Calculated properties

ZnGePAs in P3m1
functional: PBEsol
density: 4.775 g/cm³
mean distance to the nearest neighbour: 2.346 Å
lattice constant a: 3.902 Å
lattice constant c: 6.432 Å
mean distance from the Ge site to its 4 nearest neighbours: 2.449 Å